Simulation summary

At the Boltzmann equation in r2SCAN, with Zn's mass set to 24.3 level, zinc rhodium oxide spinel (temperature: 300, mass of: Zn, mass: 24.3) shows a mean lattice thermal conductivity at 300 K by the Boltzmann equation in r2SCAN, with one element's mass changed of 66.73 W/(m K), a lattice thermal conductivity in its best direction at 300 K by the Boltzmann equation in r2SCAN, with one element's mass changed of 66.73 W/(m K), a lattice thermal conductivity in its worst direction at 300 K by the Boltzmann equation in r2SCAN, with one element's mass changed of 66.73 W/(m K), a ratio of the best direction's lattice thermal conductivity to the worst's at 300 K by the Boltzmann equation in r2SCAN, with one element's mass changed of 1.00, a mean lattice thermal conductivity with one isotope of each element at 300 K by the Boltzmann equation in r2SCAN, with one element's mass changed of 66.96 W/(m K) and a mean width of the phonons, as a share of their frequency, at 300 K by the Boltzmann equation in r2SCAN, with one element's mass changed of 0.7 %. According to r2SCAN+rVV10, tetragonal BaAlGeF [P4/nmm, no. 129] has a density of 4.88 g/cm³, a cohesive energy of 4.66 eV/atom and a states at Fermi level of 0.116 per eV per atom. According to r2SCAN, from the optical spectrum, tetragonal BaPd2InSn [P4/nmm, no. 129] has a plasma energy of the free electrons of 4.35 eV. At the DFT (r2SCAN) level, tetragonal LaIr2GeSi [I4mm, no. 107] shows a formation energy of -1.0 eV per atom.